DFT results

* orthorhombic Ni₂Si (space group Pnma, no. 62), V_Ni-V_Si divacancy: DFT (r2SCAN) (remark: not checked against measurements; a lower path may exist) migration volume (along a) 0.5 Å³, Vineyard attempt frequency (along a) 25 THz, magnitude of the saddle's imaginary frequency (along a) 4.5 THz
* tetragonal CuAl₂ (space group I4/mcm, no. 140), copper-on-aluminum-site plus aluminum monovacancy pair: DFT (r2SCAN) (remark: not checked against measurements; a lower path may exist) migration volume (along c) -1.1 Å³, Vineyard attempt frequency (along c) 42 THz, magnitude of the saddle's imaginary frequency (along c) 3.5 THz